First-principles data

We ran r2SCAN+rVV10+SOC on the Mg3Pb4Se7(100) surface (C2/m) (8.3-Å-thick slab) (remark: doubtful: it includes the strain energy of another functional's geometry) and found that its surface energy is 0.5 J/m².